DFT results

an isolated pair of neutral Na and Xe atoms, lowest electronic state found, relative to the separate atoms; scalar-relativistic LDA (remark: not checked against measurements); interaction potential at an internuclear distance of 1.2 Å: 49.49 eV; interaction potential at an internuclear distance of 1.3 Å: 35.53 eV; interaction potential at an internuclear distance of 1.4 Å: 25.91 eV; interaction potential at an internuclear distance of 1.5 Å: 18.96 eV; interaction potential at an internuclear distance of 1.6 Å: 13.82 eV; interaction potential at an internuclear distance of 1.8 Å: 7.187 eV
clean Ru(0001) vs. amorphous HfO2 with 6.7 OH/nm², initial uptake of (cyclopentadienyl)tris(dimethylamido)hafnium after the inhibitor trimethylamine (100 Pa; a layer with a one-molecule gap in each cell wherever it stays), precursor at 10 Pa; transition-state theory on rev-vdW-DF2//r2SCAN+rVV10 (no better than guessing on published processes) (remark: this method missed its lab check on sticking probabilities; first steps on ideal surfaces, not a film's selectivity; one patch of a glass that a learned potential made; this approach missed its lab check on selectivity; uptake on Ru(0001) may be too high); log10 of the Ru(0001)/HfO2 uptake rate ratio at 150 °C: -5.7; log10 of the Ru(0001)/HfO2 uptake rate ratio at 250 °C: -6.7; log10 of the Ru(0001)/HfO2 uptake rate ratio at 350 °C: -7.0
GaN, Ce on the Ga site; DD-RSH-CAM (remark: less sure for a partly filled d or f shell; not checked against measurements); (+1/0) defect level above the top of the valence band: 2.54 eV; (+1/0) defect level below the bottom of the conduction band: 1.09 eV
interstitial H in amorphous In-Ga-Zn oxide (In:Ga:Zn = 3:2:1), 174-atom sample no. 7, Fermi level at the conduction band minimum, against ½H2; HSE06 (relaxed in HSE06) (remark: a learned potential made the glass; not checked against measurements); defect formation energy at the lowest-energy site, q = +1: -1.20 eV; minimum formation energy across sites in the -1 charge state, excluding non-hydride configurations at -1: 0.98 eV; defect formation energy at the lowest-energy site (q = -1, OH beside two trapped electrons): 0.00 eV
the reaction SiF(CH3)3* → SiF(CH3)2* + CH3* on Ir(111); optB88-vdW//rev-vdW-DF2 (remark: not checked against measurements); reaction energy with each species adsorbed separately: -0.81 eV
Cl on O's site in amorphous InGaZnO4, at an O site originally bonded to Zn at 1.97 Å, Ga at 2.01 Å, In at 2.11 Å, In at 2.54 Å; HISS (remark: a learned potential made the glass; not checked against measurements; one site in one model; includes a lasting rearrangement of the glass); (+1/-1) defect level below the bottom of the conduction band: -0.53 eV
attack of aqueous OH⁻ on SiGe beneath its native oxide (modeled by the Si(OSiH3)2(GeH3)-GeH3 cluster) with rupture of the Si–Ge bond, 3 further explicit waters, etchant at 1 mol/L, associative path; ωB97M-V/SMD//B3LYP-D4 (remark: this method missed its lab check; ωB97M-V's barriers for Ge and SiGe are far above those from measured etch rates); Gibbs free energy barrier at 25 °C (largest rise from the reactants or any preceding minimum): 36.3 kJ/mol; per-bond log10 TST rate (rate in s⁻¹) for 1 M etchant at T = 25 °C: 6.4; log_10 of the second-order transition-state theory rate constant per bond in M⁻¹ s⁻¹ (25 °C, dilute limit): 6.4
LiF [Fm-3m], (110) surface, 15.5 Å slab, relaxed in the 1×1 cell, cut between atomic planes 1.41 Å apart, with Li and F outermost on both sides, for the F atom 1.36 Å below the outermost atom; DFT (r2SCAN); atomic displacement along the outward surface normal from the bulk-truncated position: 0.02 Å; lateral atomic relaxation from the bulk-truncated position: 0.00 Å; Bader effective charge Q: -0.91 e; shortest fluorine-lithium distance: 1.88 Å